First-principles data

When a Ga atom (bonded to 5 O; 2.95 Å from the defect) at an O vacancy holding two H (charge 0; as two H on metals; the missing O was bonded to 1 In and 2 Ga; nearest metals Ga at 1.9 Å, Ga at 2.0 Å, In at 2.2 Å, In at 3.2 Å and Ga at 3.2 Å) in In-Ga-O in the amorphous phase (In:Ga at. ratio 1:1) is calculated with LAK on r2SCAN geometries (remark: such values missed their lab check; a learned potential made the glass), the quadrupole coupling C_Q of ⁷¹Ga is -11.6 MHz.

We ran r2SCAN on r2SCAN+rVV10 geometries on a free-standing (-111) film of 6 cation layers cut from monoclinic (P21/c) HfO2 (bare, doped with 2 La for Hf and 1 O vacancy per 44 Å² cell, dopants in the outermost cation layer) (remark: not checked against measurements) and found that its solution energy (taking up hexagonal La2O3 and giving off monoclinic HfO2) is -0.517 eV per La and its change on doping in the vacuum-level step (face near the dopants minus far face) is -1.68 eV.

We ran DFT-r2SCAN on a Ga atom (bonded to 4 O; 3.81 Å from the defect) at an O vacancy holding one H (charge -1; as H on metal; the missing O was bonded to 1 Ga and 2 Zn; nearest metals Ga at 1.8 Å, Zn at 2.0 Å, Zn at 2.7 Å, Ga at 3.0 Å and Ga at 3.3 Å) in amorphous InGaZnO4 cooled from the melt at 3 K/ps (remark: such values missed their lab check; a learned potential made the glass; metals trap two of the electrons, and in HSE06 such forms are almost never as stable as charge +1; includes a lasting rearrangement of the glass) and found that its quadrupole coupling C_Q of ⁷¹Ga is 19.4 MHz and its field-gradient asymmetry η is 0.48.

When the reaction [C5H4N]* + MoCl5 → Cl* + [C5H4N]MoCl4* at a full inhibitor layer of pyridine (bound by pyridine → C5H4N* + ½ H2; 4.5 per nm²) on bare TiN(100) surface (supercell area 1.78 nm², p_gas = 10 Pa) is calculated with transition-state theory on rev-vdW-DF2//r2SCAN+rVV10 (remark: not checked against measurements; a structure isn't fully relaxed; each molecule is taken to wait as the bound ion; from a constrained structure, not a true saddle; its electronic state is in doubt; the adsorbed precursor is ionized, so this holds only at about one per cell; the final products' energy is unknown; with estimated vibrations), the log10 of the net rate per site in s⁻¹, ignoring competing reactions (250 °C) is -26.8, the log10 of the net rate per site in s⁻¹, ignoring competing reactions (400 °C) is -18.4 and the log10 of the net rate per site in s⁻¹, ignoring competing reactions (550 °C) is -14.6.

We ran r2SCAN+rVV10 on polar orthorhombic (Pca21) Hf0.5Zr0.5O2 with La on 6.25% of the cation sites and compensating vacancies on 1.56% of the O sites ((111) film at 0% biaxial strain, one quasi-random Hf15Zr15La2O63 cell, uniform polarization reversal with the polar and spacer layers swapping roles) (remark: not checked against measurements) and found that its energy of the reversed state relative to the start, with the dopants left in place is 29.6 meV per formula unit, its spontaneous polarization (half the charge switched along c) is 46.5 μC/cm² and its spontaneous polarization (normal to the film) is 27.0 μC/cm².

We ran DFT-r2SCAN on a Zn atom (bonded to 5 O; 3.38 Å from the defect) at an O vacancy (charge +2; the missing O was bonded to 3 In and 2 Zn; nearest metals Zn at 2.2 Å, In at 2.4 Å, In at 2.4 Å, Zn at 2.4 Å and In at 2.6 Å) in In-Zn-O in the amorphous phase (In:Zn at. ratio 1:2) (remark: not checked against measurements; a learned potential made the glass; without the cell's charged background, about 0.2 eV higher per unit of positive charge; with the core hole its sign may differ) and found that its initial-state Zn 1s binding-energy shift (relative to its element's mean in the defect-free film) is 0.07 eV and its initial-state Zn 1s binding-energy shift (relative to the same atom without the defect) is 0.03 eV.

When CuAu-type BiLi (r²SCAN geometry) is calculated with r2SCAN with spin–orbit coupling + Boltzmann transport with a constant mean free path (remark: the same calculation in r2SCAN missed its lab check; a component's sign depends on the scattering that is assumed; so anisotropic that a polycrystal's value can lie far from the mean), the ordinary weak-field Hall coefficient at 295 K (negative if electron-like) (field along a) is 0.792 ×10⁻¹⁰ m³/C, the ordinary weak-field Hall coefficient at 295 K (negative if electron-like) (field along c) is -0.825 ×10⁻¹⁰ m³/C and the ordinary weak-field Hall coefficient at 295 K (negative if electron-like) (averaged over directions) is 0.253 ×10⁻¹⁰ m³/C.

When the etch step H(g) → H (on its neighbour Ge), with the surface's Ge-Ge parted (the first reaction of H• near the Ge-Ge back bond of (*Ge)2(*SiH)GeH) on H-terminated Si0.5Ge0.5(100)-(2×1) surface with one H per dimer atom (cell area 1.22 nm²) is calculated with r2SCAN+rVV10 (remark: this method missed its lab check on barriers; another bond may react more easily; no saddle was found; one random arrangement of the alloy; semilocal DFT tends to lower or remove radicals' barriers), the activation barrier (from the start of the path) is 0.00 eV.

We ran CCSD(T)//ωB97X-D3(BJ) on the gas-phase electron-impact dissociative ionization RhI3 + e⁻ → RhI2⁺ (rearranged) + I + 2e⁻ (remark: not checked against measurements; a large triples correction; includes a large, rough spin-orbit shift; a ground state's spin is unsure) and found that its thermochemical threshold energy at 0 K is 10.50 eV.

We ran HSE06 on r2SCAN geometries on an O atom (bonded to 1 Ga and 2 Zn; to 2 Ga and 2 Zn without the defect; 2.83 Å from the defect) at interstitial H (charge -1; as a hydroxyl; nearest metals Zn at 2.3 Å, Zn at 2.4 Å, Ga at 2.6 Å, Ga at 2.6 Å and Ga at 2.9 Å) in Ga-Zn-O in the amorphous phase (Ga:Zn at. ratio 1:2) (remark: such values missed their lab check; a learned potential made the glass; metals trap two of the electrons, and in HSE06 such forms are almost never as stable as charge +1) and found that its quadrupole coupling C_Q of ¹⁷O is -3.85 MHz.

We ran ωB97M-V//ωB97X-D3(BJ) on the gas-phase ligand exchange GeH4 + Al(CH3)3 → GeH3CH3 + AlH(CH3)2 (remark: not checked against measurements) and found that its reaction enthalpy at 298 K is 17.0 kJ/mol, its Gibbs energy of reaction at 100 °C and 1 bar is 10.8 kJ/mol, its Gibbs energy of reaction at 200 °C and 1 bar is 8.7 kJ/mol, its Gibbs energy of reaction at 300 °C and 1 bar is 6.6 kJ/mol and its Gibbs energy of reaction at 400 °C and 1 bar is 4.4 kJ/mol.

When H at an interstitial site neighboring Li incorporated on the Ga sublattice (H_i–Li_Ga) in β-Ga2O3 (C2/m) (charge +1, at a 4-fold site of Ga, Cs symmetry, local vibrational mode: the 2nd highest of 2 found about its light atoms, a bend or wag of H across its bond to O) is calculated with RPBE at r2SCAN's lattice (remark: further local modes may be missing), the harmonic wavenumber is 858 cm-1.

When an antiparallel bilayer of MgCl2 on H-MoTe2 in AbA CbA stacking (sites lettered from the bottom, anions in capitals, strained to a common lattice) is calculated with HSE06 on r2SCAN+rVV10 geometries (remark: not checked against measurements), the valence band maximum relative to the vacuum above (at K) is -5.084 eV, the share of the valence band maximum on layer 1 from the bottom is 100 %, the share of the valence band maximum on layer 2 from the bottom is 0.00 %, the conduction band minimum relative to the vacuum above (at K) is -3.641 eV, the share of the conduction band minimum on layer 1 from the bottom is 100 % and the share of the conduction band minimum on layer 2 from the bottom is 0.00 %.

When MoOCl2⁺ formation from gas-phase MoOCl3 (e⁻ + MoOCl3 → MoOCl2⁺ + Cl + 2e⁻) is calculated with ωB97M-V//ωB97X-D3(BJ) (remark: not checked against measurements), the thermochemical threshold energy at 0 K is 12.56 eV.

When AlMe3 adsorbed on bare NiSi(010), in the setting Pnma, whose b is the shortest axis (coverage 0.89 × 10¹⁴ cm⁻², molecular state) is calculated with vdW-DF2 (remark: not checked against measurements; the slab relaxes otherwise than in r2SCAN+rVV10; the thin slab distorts; the surface is metastable, as it has a lower form; at best metastable, as a reacted form is lower in r2SCAN+rVV10), the adsorption energy (against half a free Al2Me6 molecule) is -0.11 eV.

We ran r2SCAN + T-matrix and Boltzmann transport on H on N's site in BN (F-43m) (charge -2, H relaxed off the site, like an interstitial beside a vacancy, no free-carrier scattering, 1e20 defects/cm³) (remark: this method missed its lab check on dopants that give free carriers; the defect's scattering is probably a little low) and found that its mean phonon-defect scattering rate from the force-constant change alone (3 THz) is 0.50 ns⁻¹, its mean phonon-defect scattering rate from the force-constant change alone (4 THz) is 1.9 ns⁻¹, its mean phonon-defect scattering rate from the force-constant change alone (6 THz) is 120 ns⁻¹, its mean phonon-defect scattering rate from the force-constant change alone (8 THz) is 45 ns⁻¹, its mean phonon-defect scattering rate from the force-constant change alone (12 THz) is 160 ns⁻¹ and its mean phonon-defect scattering rate from the force-constant change alone (16 THz) is 150 ns⁻¹.

We ran PBE0-D3(BJ)//ωB97X-D3(BJ) on the gas-phase dissociative electron attachment e⁻ + tBuNH2 → CH3C(CH2)(CH3)NH2⁻ + H (parent molecule: tert-butylamine) (remark: not checked against measurements) and found that its thermochemical threshold energy at 0 K is 4.05 eV.

We ran r2SCAN+rVV10 on monoclinic (P21/c) ZrO2 with La on 12.5% of the cation sites and compensating vacancies on 3.12% of the O sites, with the dopants filling adjacent cation planes in turn, normal to the polar phase's a axis (stress-free, Zr28La4O62 cell) and found that its monoclinic angle is 97.6 degrees and its volume per cation site is 36.25 Å³.

When SiCl2CH2CHCH2 dissociation into CH2CHCH2 and SiCl2 on the Si-terminated (011) surface of MnP-type RhSi (lattice axes b < a < c) is calculated with RPBE//rev-vdW-DF2, the activation barrier from the adsorbed reactant is 0.16 eV.

When the He–Zr pair (neutral atoms, isolated) (lowest state identified, spin-unrestricted SCF) is calculated with scalar-relativistic r2SCAN, the net number of unpaired spins (0.07 Å apart) is 6, the net number of unpaired spins (0.1 Å apart) is 6, the net number of unpaired spins (0.125 Å apart) is 4, the net number of unpaired spins (0.15 Å apart) is 4, the net number of unpaired spins (0.2 Å apart) is 6 and the net number of unpaired spins (0.25 Å apart) is 6.

We ran ωB97X-D3(BJ) on the gas-phase reaction Si(CH3)3(NHSi(CH3)3) + Si(O)(OSiH3)3 → Si(CH2)(CH3)2(NHSi(CH3)3) + Si(OH)(OSiH3)3 (second reactant: a molecular model of a non-bridging oxygen, which is an Si-O radical; surface modeled: silica) and found that its activation entropy at 298 K and 1 bar (from separated reactants, doublet path) is -227.5 J/(mol K) and its zero-point contribution to the activation enthalpy (from separated reactants, doublet path) is -1.3 kJ/mol.

We ran r2SCAN+rVV10 on the band of the Si-O stretch of OH bonded to Si (mixed with the bend of OH bonded to Si; motion of the slab's own bonds; one mode per cell) at the reacting site before the step Hf-O-H* + SiH3(NiPr2) → Hf-O-SiH3* + HNiPr2 (earlier: HfCl4 binds at O-H and loses Cl as HCl, then H2O replaces the grafted group's Cl with OH, releasing HCl (three times)) on α-cristobalite SiO2(101) surface with 4.9 single silanol groups per nm² (simulation cell of 1.6 nm²) (remark: such values missed their lab check in r2SCAN+rVV10) and found that its harmonic wavenumber is 934 cm-1.

When Sb on Ti's site in anatase TiO2 (I41/amd) is calculated with DD-RSH-CAM (remark: a charge may not be stable; a further charge may be stable; this method missed its lab check), the highest stable charge is 1 e and the lowest stable charge is -1 e.

When Si incorporated on the O sublattice (Si_O) in alpha-quartz GeO2 is calculated with DD-RSH-CAM (remark: this charge state isn't settled), the distance from the Si atom to its nearest neighbour, O (charge +1) is 1.57 Å, the displacement of the Si atom from the lattice site (charge +1) is 2.40 Å, the distance from the Si atom to its nearest neighbour, O (charge 0) is 1.59 Å, the displacement of the Si atom from the lattice site (charge 0) is 2.29 Å, the distance from the Si atom to its nearest neighbour, Ge (charge -2) is 2.26 Å and the displacement of the Si atom from the lattice site (charge -2) is 1.15 Å.

When antipolar o-HfO2 (Pbca) with 6.25% of cation sites occupied by Sc and 6.25% by Ta (zero external stress, random alloy modelled by one Hf28Sc2Ta2O64 SQS) is calculated with HSE06 on r2SCAN+rVV10 geometries (remark: not checked against measurements), the energy relative to the polar Pca21 phase is -11.5 meV per formula unit.

We ran DFT-r2SCAN on a Zn atom (bonded to 5 O; 2.64 Å from the defect) at interstitial H (charge +1; as a hydroxyl; nearest metals Zn at 2.3 Å, In at 2.6 Å, In at 2.6 Å, Zn at 2.6 Å and In at 3.0 Å) in amorphous indium gallium zinc oxide with an atomic ratio of In:Ga:Zn = 4:2:3 (remark: not checked against measurements; a learned potential made the glass; the structure isn't a minimum in HSE06; includes a lasting rearrangement of the glass; without the cell's charged background, about 0.2 eV higher per unit of positive charge; with the core hole its sign may differ) and found that its initial-state Zn 1s binding-energy shift (relative to its element's mean in the defect-free film) is -0.06 eV and its initial-state Zn 1s binding-energy shift (relative to the same atom without the defect) is -0.05 eV.

When a C atom (in a molecule with no bond to the surface; bonded to H and 2 C; one of 2 alike) of intact adsorbed thiophene on amorphous Al2O3 with a surface OH density of 7.2 nm⁻² (areal coverage of 0.90 per square nanometer) is calculated with PBEsol ΔSCF on r2SCAN+rVV10 geometries (remark: its lab check passed, but had no case like this; one small patch, and a learned potential made the glass; the surface is metastable, as it has a lower form; a bond of the surface opens), the core-level C 1s binding energy (from the vacuum level of the adsorbate-free surface, calibrated to one measured line) is 289.61 eV.

We ran HISS on As incorporated on the N sublattice (As_N) in beta-Si3N4 (at the N site with 3 Si neighbors (average distance 1.74 Å), spin moment 1 μB in the -1 charge state and 0 μB in the -2 charge state, with the -1 charge state in a metastable structure) (remark: one charge is never the lowest (negative U); such values missed their lab check) and found that its emission width at 0 K (electron capture at charge -1) is 0.59 eV and its emission width at 0 K (hole capture at charge -2) is 0.52 eV.

We ran r2SCAN+rVV10 on the reaction Mo(NMe2)4 → C8H23MoN4* + H* (by C-H scission; Mo(NMe2)4 = tetrakis(dimethylamido)molybdenum) at a full inhibitor layer of acetylacetone (enol) (bound by Hacac → C5H7O2* + ½ H2; 3.3 per nm²), less one molecule per cell, on bare (110) face of molybdenum (supercell area of 1.54 nm²) (remark: an unconfirmed saddle) and found that its reacting C-H distance at the transition state is 1.74 Å, its reacting H-Mo distance at the transition state is 1.99 Å and its reacting C-Mo distance at the transition state is 3.45 Å.

We ran a collision-limit estimate on ωB97M-V//PBE0-D3(BJ) on the gas-phase reaction [NiI2]2 → 2 NiI2 (remark: not checked against measurements; spin-contaminated; a ground state's spin is unsure) and found that its log10 of an upper bound on the high-pressure rate constant in s⁻¹ (200 °C) is 3.2, its log10 of an upper bound on the high-pressure rate constant in s⁻¹ (300 °C) is 5.8 and its log10 of an upper bound on the high-pressure rate constant in s⁻¹ (400 °C) is 7.6.

When F adatoms on the Si-terminated (011) surface of IrSi (axes b < a < c) (A = 1.57 nm²) is calculated with RPBE//rev-vdW-DF2 (remark: not checked against measurements; the surface itself rearranges; at best metastable in rev-vdW-DF2; may be far too high, as forms that rebuild the surface were set aside), the mean formation energy per adsorbate (12.7 per nm², against F2(g)) is -3.15 eV.

When SnCl4 adsorbate on the clean (0001) surface of ruthenium (coverage 0.99 per nm², reacted: split into Sn (on Ru) and 4 × Cl (on Ru), 4 Sn-Cl bonds opened) is calculated with vdW-DF2, the shortest bond from adsorbate Sn to surface Ru is 2.74 Å.